Computed values

r2SCAN gives MnZrSr$_{2}$O$_{6}$ (Fm-3m) (remark: not the ground state) a lowest optical phonon frequency at Γ (imaginary shown as negative) of -88.72 cm⁻¹.

HSE06 gives Ta$_{4}$TiHf (F-43m) a near-Fermi-level density of states (DOS, window half-width ≈ 0.2 eV) of 2.012 states/eV per atom.